We ran DFT (LDA) on a free-standing 2D crystal of 2H-WTe₂ (layer count 3) and found that its electron affinity is 3.9 eV.

We ran r²SCAN+D3(BJ) on a (1 1 0) slab of fluorite CdF₂ (Fm3̄m) (film thickness 3.8 Å) and found that its electron affinity is 4.1 eV. Experimentally, CdF2 (fluorite, Fm-3m) has an electron affinity of 4 eV (single crystal, photoemission yield).

When a (1 1 0) slab of AlN (F4̄3m) (film thickness 6.2 Å) is calculated with HSE03, the electron affinity is 3.0 eV. In the lab, AlN (P63mc) shows an electron affinity of 1.9 eV.

We ran DFT-PBE on a free-standing 2D crystal of SiS₂ and found that its electron affinity is 3.2 eV.

We ran PBE+D3(BJ) on a sheet of HfPt2S6 (C2/m) (1 layer) and found that its electron affinity is 4.8 eV.

We ran r²SCAN+rVV10 on a free-standing 2D crystal of Ga₃Te₂Se (Cm) (number of layers: 1) and found that its electron affinity is 3.5 eV.

We ran PBE0@PBE on a (0 0 1) slab of rocksalt AgCl (Fm3̄m) (film thickness 16.3 Å) and found that its electron affinity is 3.7 eV. As measured, AgCl (Fm-3m) has an electron affinity of 3 eV.

When a (112̄0) slab of ordered Ga₀.₂Al₀.₈P (R3m) (film thickness 5.8 Å) is calculated with hybrid DFT (HSE06), the electron affinity is 4.9 eV.

When a (0 1 0) slab of ordered Al₀.₅Ga₀.₅As (Cm) (film thickness 4.0 Å) is calculated with DFT (r2SCAN), the electron affinity is 3.7 eV.

When a free-standing 2D crystal of Sn₂GeSe₆ (P3̄1m) (layer count 2) is calculated with PBE+D3(BJ), the electron affinity is 5.4 eV.

We ran PBE+D3 on a sheet of MgZnBr4 (P2/m) (1 layer) and found that its electron affinity is 3.6 eV.

When a (0 0 1) slab of cassiterite (SnO₂) (film thickness 8.0 Å) is calculated with DFT (LDA), the electron affinity is 6.3 eV. When SnO2 (P42/mnm) is measured, the electron affinity is 4.8 eV.

We ran BLYP on a (1 0 0) slab of Zn₃CdMgSe₅ (Imm2) (film thickness 4.1 Å) and found that its electron affinity is 2.9 eV.

We ran DFT-PBEsol on a (112̄0) slab of AuInSb₂ (P3m1) (film thickness 6.4 Å) and found that its electron affinity is 4.6 eV.

We ran hybrid DFT (HSE06) on a (0001) slab of h-MgO (P6₃/mmc) (film thickness 10.6 Å) and found that its electron affinity is 1.9 eV. When MgO (Fm-3m) is measured, the electron affinity is 1 eV.

We ran HSE06@PBE on a free-standing 2D crystal of GeC (P6̄m2) (number of layers: 1) and found that its electron affinity is 2.4 eV.

We ran rSCAN on a (0 0 1) slab of Li₄NH (I4₁/a) (film thickness 4.9 Å) and found that its electron affinity is 1.4 eV.

We ran hybrid DFT (HSE06) on a free-standing 2D crystal of BiSbTeSe₂ (remark: doubtful) and found that its electron affinity is 4.7 eV.

When a (112̄0) slab of 4H-ZnS (film thickness 9.5 Å) is calculated with HSE06@PBE, the electron affinity is 3.2 eV. As measured, ZnS (zincblende, F-43m) has an electron affinity of 3.9 eV.

We ran r²SCAN+rVV10 on a sheet of In3GaTe4 (Pm) (3 layers) (remark: doubtful) and found that its electron affinity is 4.2 eV.

We ran DFT (r2SCAN) on the (100) surface of AlSc4N5 (I4/m) (13.9 Å film) and found that its electron affinity is 2.9 eV.

When a (112̄0) slab of AlGaNAs (P3m1) (film thickness 3.5 Å) is calculated with DFT-PBEsol, the electron affinity is 3.2 eV.

We ran DFT-PBE on a (1 1 0) slab of FeHfSe (F4̄3m) (film thickness 4.1 Å) (remark: doubtful) and found that its electron affinity is 3.5 eV.

When a thin film exposing the (110) face of AlAs (thickness ~8 Å, P replacing the outermost As atoms) is calculated with BLYP, the electron affinity is 3.9 eV.